Calculated properties

When an O atom (bonded to 3 Ga at 1.88 to 1.93 Å) in a-In-Ga-O (cation ratio In:Ga = 1:5) (defect-free, melt-quenched sample 5) is calculated with r²SCAN with semicore states (remark: such values missed their lab check; a learned potential made the glass), the nuclear quadrupole coupling constant C_Q of ¹⁷O is 6.80 MHz.
We ran LAK on r²SCAN geometries on an O atom (bonded to 3 In and 1 Ga at 1.90 to 2.56 Å) in a-In-Ga-O (cation ratio In:Ga = 2:1) (defect-free, melt-quenched sample 3) (remark: such values missed their lab check; a learned potential made the glass) and found that its nuclear quadrupole coupling constant C_Q of ¹⁷O is 2.98 MHz.
When an O atom (bonded to 1 In and 2 Ga; 2.45 Å from the defect) at an O vacancy with one H 3.9 Å away (charge -1; as H on metal; the missing O was bonded to 1 In, 2 Ga and 1 Zn; the metals nearest to the vacant site are Zn at 1.5 Å, Ga at 1.8 Å, Ga at 2.1 Å, Zn at 2.6 Å and In at 3.6 Å) in amorphous oxide with a metal composition of In:Ga:Zn = 2:3:1 is calculated with LAK on r²SCAN geometries (remark: such values missed their lab check; a learned potential made the glass; metals trap two of the electrons, and in HSE06 such forms are almost never as stable as charge +1), the nuclear quadrupole coupling constant C_Q of ¹⁷O is 5.96 MHz.
When an O atom (bonded to 2 Ga and 1 Zn; 3.39 Å from the defect) at interstitial H (charge -1; as H on metal; nearest metals Ga at 1.6 Å, Zn at 1.9 Å, Ga at 3.0 Å, Ga at 3.2 Å and Ga at 3.2 Å) in a-Ga-Zn-O (cation ratio Ga:Zn = 5:1) is calculated with DFT-r2SCAN (remark: such values missed their lab check; a learned potential made the glass; usually not the lowest form at this charge), the nuclear quadrupole coupling constant C_Q of ¹⁷O is 5.88 MHz and the EFG tensor asymmetry is 0.56.
We ran HSE06 on r²SCAN geometries on an O atom (bonded to 3 In and 1 Zn; 2.89 Å from the defect) at an O vacancy with one H 2.7 Å away (charge -1; as H on metal; the missing O was bonded to 1 Ga and 2 Zn; the metals nearest to the vacant site are Ga at 1.4 Å, Zn at 1.8 Å, Ga at 2.9 Å, Zn at 3.4 Å and Ga at 3.7 Å) in low-density non-crystalline InGaZnO4 (mass density 5.53 g/cm³) (remark: such values missed their lab check; a learned potential made the glass; metals trap two of the electrons, and in HSE06 such forms are almost never as stable as charge +1) and found that its nuclear quadrupole coupling constant C_Q of ¹⁷O is -2.50 MHz.
We ran DFT-r2SCAN on an O atom (bonded to 1 Ga and 2 Zn; 3.16 Å from the defect) at an O vacancy holding two H (charge 0; as two H on metals; the missing O was bonded to 3 Ga and 1 Zn; nearest metals Ga at 1.7 Å, Ga at 2.0 Å, Ga at 2.4 Å, Zn at 2.7 Å and Ga at 3.5 Å) in amorphous oxide with a metal composition of In:Ga:Zn = 1:4:1 (remark: such values missed their lab check; a learned potential made the glass) and found that its nuclear quadrupole coupling constant C_Q of ¹⁷O is 4.53 MHz and its EFG tensor asymmetry is 0.43.
We ran DFT-r2SCAN on an O atom (bonded to 1 In, 1 Ga and 1 Zn; 3.90 Å from the defect) at an O vacancy holding one H (charge +1; as H on metal; the missing O was bonded to 2 Ga and 2 Zn; nearest metals Zn at 1.7 Å, Ga at 1.9 Å, Ga at 2.3 Å, Zn at 2.4 Å and Ga at 3.4 Å) in amorphous oxide with a metal composition of In:Ga:Zn = 1:3:2 (remark: such values missed their lab check; a learned potential made the glass) and found that its nuclear quadrupole coupling constant C_Q of ¹⁷O is 6.70 MHz and its EFG tensor asymmetry is 0.25.
When an O atom (bonded to 1 Ga and 3 Zn; 3.55 Å from the defect) at interstitial H (charge -1; as a hydroxyl; nearest metals Zn at 2.5 Å, Ga at 2.5 Å, Zn at 2.6 Å, Ga at 2.7 Å and Zn at 2.8 Å) in a-Ga-Zn-O (cation ratio Ga:Zn = 1:2) is calculated with LAK on r²SCAN geometries (remark: such values missed their lab check; a learned potential made the glass; it may ionize in a larger cell; metals trap two of the electrons, and in HSE06 such forms are almost never as stable as charge +1), the nuclear quadrupole coupling constant C_Q of ¹⁷O is -1.70 MHz.
We ran LAK on r²SCAN geometries on an O atom (bonded to 3 In and 1 Ga; 2.81 Å from the defect) at an O vacancy holding one H (charge +1; as H on metal; the missing O was bonded to 4 In; nearest metals In at 2.1 Å, In at 2.2 Å, In at 2.6 Å, In at 2.6 Å and In at 3.7 Å) in amorphous oxide with a metal composition of In:Ga:Zn = 3:1:1 (remark: such values missed their lab check; a learned potential made the glass) and found that its nuclear quadrupole coupling constant C_Q of ¹⁷O is -2.76 MHz.
We ran DFT-r2SCAN on an O atom (of a hydroxyl; neighbours Ga at 1.99 Å (which has 5 O), In at 2.29 Å (6 O); H at 0.971 Å; 0.97 Å from the defect) at interstitial H (charge -1; as a hydroxyl; nearest metals Ga at 2.4 Å, In at 2.5 Å, In at 2.6 Å, Ga at 3.1 Å and In at 3.2 Å) in a-In-Ga-O (cation ratio In:Ga = 1:1) (remark: such values missed their lab check; a learned potential made the glass; metals trap two of the electrons, and in HSE06 such forms are almost never as stable as charge +1; includes a lasting rearrangement of the glass) and found that its nuclear quadrupole coupling constant C_Q of ¹⁷O is -5.65 MHz and its EFG tensor asymmetry is 0.46.
When an O atom (bonded to 1 In and 3 Zn; 3.03 Å from the defect) at an O vacancy (charge +2; the missing O was bonded to 2 In and 2 Zn; nearest metals In at 2.2 Å, Zn at 2.2 Å, In at 2.4 Å, Zn at 2.5 Å and Zn at 3.2 Å) in a-In-Zn-O (cation ratio In:Zn = 1:5) is calculated with DFT-r2SCAN (remark: such values missed their lab check; a learned potential made the glass; the structure isn't a minimum in HSE06), the nuclear quadrupole coupling constant C_Q of ¹⁷O is -1.63 MHz and the EFG tensor asymmetry is 0.81.
We ran HSE06 on r²SCAN geometries on an O atom (bonded to 1 In and 3 Zn; 3.14 Å from the defect) at an O vacancy (charge 0; the missing O was bonded to 1 In and 3 Zn; nearest metals In at 1.8 Å, Zn at 1.9 Å, Zn at 2.1 Å, Zn at 2.7 Å and Zn at 3.7 Å) in amorphous In-Ga-Zn oxide (In:Ga:Zn = 5:1:6) (remark: such values missed their lab check; a learned potential made the glass) and found that its nuclear quadrupole coupling constant C_Q of ¹⁷O is 1.90 MHz.
We ran LAK on r²SCAN geometries on an O atom (bonded to 1 In and 3 Zn; 3.33 Å from the defect) at an O vacancy (charge 0; the missing O was bonded to 4 Zn; nearest metals Zn at 1.4 Å, Zn at 1.6 Å, Zn at 1.7 Å, Zn at 2.3 Å and Zn at 3.1 Å) in a-In-Zn-O (cation ratio In:Zn = 1:2) (remark: such values missed their lab check; a learned potential made the glass) and found that its nuclear quadrupole coupling constant C_Q of ¹⁷O is -1.34 MHz.
When an O atom (bonded to 4 Zn; 2.66 Å from the defect) at an O vacancy (charge +2; the missing O was bonded to 4 Zn; nearest metals Zn at 2.1 Å, Zn at 2.4 Å, Zn at 2.6 Å, Zn at 3.0 Å and Ga at 3.2 Å) in a-Ga-Zn-O (cation ratio Ga:Zn = 1:5) is calculated with HSE06 on r²SCAN geometries (remark: such values missed their lab check; a learned potential made the glass; includes a lasting rearrangement of the glass), the nuclear quadrupole coupling constant C_Q of ¹⁷O is -1.39 MHz.
When an O atom (bonded to 1 Ga and 4 Zn; 2.95 Å from the defect) at an O vacancy (charge +2; the missing O was bonded to 1 In, 1 Ga and 2 Zn; nearest metals Zn at 2.1 Å, Zn at 2.3 Å, In at 2.4 Å, Ga at 2.4 Å and Zn at 3.3 Å) in amorphous oxide with a metal composition of In:Ga:Zn = 2:1:3 is calculated with LAK on r²SCAN geometries (remark: such values missed their lab check; a learned potential made the glass), the nuclear quadrupole coupling constant C_Q of ¹⁷O is 1.29 MHz.
We ran LAK on r²SCAN geometries on an O atom (bonded to 1 In and 3 Zn; 2.53 Å from the defect) at an O vacancy (charge +2; the missing O was bonded to 1 In and 3 Zn; nearest metals Zn at 2.2 Å, Zn at 2.2 Å, Zn at 2.3 Å, In at 2.4 Å and Zn at 3.0 Å) in amorphous oxide with a metal composition of In:Ga:Zn = 1:3:6 (remark: such values missed their lab check; a learned potential made the glass; includes a lasting rearrangement of the glass) and found that its nuclear quadrupole coupling constant C_Q of ¹⁷O is -1.43 MHz.
When an O atom (bonded to 1 In and 2 Ga; 3.72 Å from the defect) at interstitial H (charge +1; as a hydroxyl; nearest metals Ga at 2.3 Å, In at 2.6 Å, In at 2.6 Å, Ga at 2.7 Å and Ga at 2.7 Å) in a-In-Ga-O (cation ratio In:Ga = 1:2) is calculated with DFT-r2SCAN (remark: such values missed their lab check; a learned potential made the glass), the nuclear quadrupole coupling constant C_Q of ¹⁷O is 4.51 MHz and the EFG tensor asymmetry is 0.59.
When an O atom (bonded to 2 In and 2 Ga; 2.73 Å from the defect) at an O vacancy holding one H (charge -1; as H on metal; the missing O was bonded to 1 In, 1 Ga and 2 Zn; nearest metals Ga at 1.8 Å, Zn at 2.1 Å, In at 2.4 Å, Zn at 2.7 Å and Ga at 3.2 Å) in amorphous In-Ga-Zn oxide (In:Ga:Zn = 3:2:1) is calculated with DFT-r2SCAN (remark: such values missed their lab check; a learned potential made the glass; it may ionize in a larger cell; metals trap two of the electrons, and in HSE06 such forms are almost never as stable as charge +1), the nuclear quadrupole coupling constant C_Q of ¹⁷O is -3.35 MHz and the EFG tensor asymmetry is 0.62.
We ran LAK on r²SCAN geometries on an O atom (bonded to 1 In and 3 Zn; 2.79 Å from the defect) at interstitial H (charge -1; as H on metal; nearest metals Zn at 1.7 Å, In at 2.0 Å, Zn at 2.8 Å, In at 3.3 Å and Zn at 3.4 Å) in amorphous oxide with a metal composition of In:Ga:Zn = 1:1:4 (remark: such values missed their lab check; a learned potential made the glass; usually not the lowest form at this charge; the sign means little, as η is near 1) and found that its nuclear quadrupole coupling constant C_Q of ¹⁷O is 1.75 MHz.
When an O atom (bonded to 1 Ga and 2 Zn; 2.19 Å from the defect) at interstitial H (charge -1; as a hydroxyl; nearest metals Zn at 2.4 Å, Zn at 2.4 Å, Zn at 2.6 Å, Zn at 2.7 Å and Zn at 3.2 Å) in amorphous Ga-Zn oxide (Ga:Zn = 1:1) is calculated with LAK on r²SCAN geometries (remark: such values missed their lab check; a learned potential made the glass; metals trap two of the electrons; includes a lasting rearrangement of the glass), the nuclear quadrupole coupling constant C_Q of ¹⁷O is 4.29 MHz.
When an O atom (bonded to 3 Ga at 1.83 to 2.00 Å) (the lower in coupling of 2 such) in Ga2O3 in the amorphous state (defect-free, melt-quenched sample 7) is calculated with LAK on r²SCAN geometries (remark: such values missed their lab check; a learned potential made the glass; the sign means little, as η is near 1), the nuclear quadrupole coupling constant C_Q of ¹⁷O is -3.86 MHz.
We ran LAK on r²SCAN geometries on an O atom (bonded to 2 In and 1 Zn; to 2 In and 2 Zn without the defect; 1.97 Å from the defect) at an O vacancy (charge +2; the missing O was bonded to 3 In and 1 Zn; nearest metals Zn at 2.1 Å, In at 2.4 Å, In at 2.5 Å, In at 2.6 Å and In at 3.1 Å) in amorphous In-Zn oxide (In:Zn = 5:1) (remark: such values missed their lab check; a learned potential made the glass) and found that its nuclear quadrupole coupling constant C_Q of ¹⁷O is 3.64 MHz.
When an O atom (bonded to 1 In, 2 Ga and 1 Zn; 3.89 Å from the defect) at an O vacancy (charge +2; the missing O was bonded to 2 Ga and 2 Zn; nearest metals Ga at 2.1 Å, Zn at 2.2 Å, Zn at 2.5 Å, Ga at 2.6 Å and Ga at 3.4 Å) in amorphous oxide with a metal composition of In:Ga:Zn = 1:2:1 is calculated with LAK on r²SCAN geometries (remark: such values missed their lab check; a learned potential made the glass), the nuclear quadrupole coupling constant C_Q of ¹⁷O is -2.25 MHz.
When an O atom (bonded to 2 In and 1 Zn at 2.01 to 2.15 Å) in a-In-Zn-O (cation ratio In:Zn = 2:1) (defect-free, melt-quenched sample 6) is calculated with LAK on r²SCAN geometries (remark: such values missed their lab check; a learned potential made the glass), the nuclear quadrupole coupling constant C_Q of ¹⁷O is 4.81 MHz.